Compound; Space group; Theory; Cell volume per atom [Å3/atom]
ScZr2P3; P-3m1; r2SCAN meta-GGA; 18.6
lutetium orthoaluminate (LuAlO3); R-3c; HSE06 hybrid DFT; 9.9